First-principles data

compound; system; method; remark; reaction energy (from the separated reactants to the separated products) [eV]
amorphous HfO2 surface bearing 6.7 OH groups per nm²; "reaction O-H* + MoCl5 → O-MoCl4* + HCl at a full inhibitor layer of 3-hexyne (bound by hexyne + H* → C6H11*; 2.5 per nm²), 1.19 nm² supercell"; HSE06-D3(BJ)//r²SCAN+rVV10; "not checked against measurements; one patch of a glass that a learned potential made"; -0.34